Calculated properties

Formula, Case, Functional, Remark, log10 k_HPL at 100 °C (k in cm³/molecule/s), log10 k_HPL at 200 °C (k in cm³/molecule/s), log10 k_HPL at 300 °C (k in cm³/molecule/s), log10 k_HPL at 400 °C (k in cm³/molecule/s)
gas-phase abstraction Ir(acac)(CO)2 + CH3 → Ir(CH3C(O)CHC(CH2)O)(CO)2 + CH4, acac: acetylacetonate, transition-state theory with Eckart tunneling on ωB97M-V//ωB97X-D3(BJ), not checked against measurements, -17.9, -17.0, -16.3, -15.8
gas-phase formation of TiClI3 and SiH2ClI from TiI4 and SiH2Cl2 via ligand exchange, -, transition-state theory with Eckart tunneling on ωB97M-V//ωB97X-D3(BJ), not checked against measurements, -29.5, -26.3, -24.2, -22.7